the gas-phase addition MoO2Cl2 + H2S → MoO(OH)(SH)Cl2
functional: ωB97X-D3(BJ)
r_H–S (broken bond, product geometry): 2.67 angstrom
residual H···S Mayer bond order in the product after cleavage of that bond: 0.00
new Mo–S bond length in the product: 2.37 angstrom
Mayer bond order (MBO) of the newly formed Mo–S bond in the product: 1.09
new H–O bond length in the product: 0.97 angstrom
Mayer bond order (MBO) of the newly formed H–O bond in the product: 0.94